formula  space group  theory  result
La3CoAg  Pnma  r2SCAN  number of electrons in occupied 4d states per Ag atom 9.7; centre of gravity of the occupied Ag 4d states with respect to the Fermi energy -5.13 eV
Pd17In4Se4  I4/m  r2SCAN  number of electrons in occupied 4d states per Pd atom 9.3; centre of gravity of the occupied Pd 4d states with respect to the Fermi energy -2.76 eV; number of electrons in occupied 5s states per In atom 1.1; centre of gravity of the occupied In 5s states with respect to the Fermi energy -6.10 eV; number of electrons in occupied 5p states per In atom 1.9; centre of gravity of the occupied In 5p states with respect to the Fermi energy -3.72 eV